the reaction RuO4* → RuO3* + O* on Ru(0001) by harmonic transition-state theory on r2SCAN+rVV10//rev-vdW-DF2 (remark: the same calculation in rev-vdW-DF2 missed its lab check on barriers; it probably has a faster way to split; the saddle is mainly another motion than the bond's breaking; further bonds break past the saddle) -> log10 of the forward rate constant in s⁻¹ (200 °C) 10.8, log10 of the forward rate constant in s⁻¹ (300 °C) 11.0, log10 of the forward rate constant in s⁻¹ (400 °C) 11.1, log10 of the backward rate constant in s⁻¹ (300 °C, per site at unit coverages) 0.2, log10 of the reaction probability per collision from the gas (300 °C) 0.0